First-principles data

* a-InGaZnO4 with interstitial H, 168-atom sample no. 3, Fermi level at the conduction band minimum, against ½H2: r2SCAN (remark: a learned potential made the glass; not checked against measurements; includes a lasting rearrangement of the glass) lowest formation energy over all sites for a hydroxyl next to two trapped electrons at charge -1 -0.10 eV